First-principles data

Compound & Symmetry & Functional & Computed E$_{gap}$ [eV] \\
\hline
CuAgCdGeTe4 & I-4 & HISS & 1.0 \\
ordered Ti$_{0.5}$Zr$_{0.5}$B & Amm2, no. 38 & vdW-DF-cx & 0.0 \\